DFT results

At the PBEsol level, Pb3Ti2SnO9 in P4/mmm shows a mean atomic volume of 12.6 A^3/atom. At the RPBE level, NiCu in Pmma shows a mean atomic volume of 11.8 A^3/atom.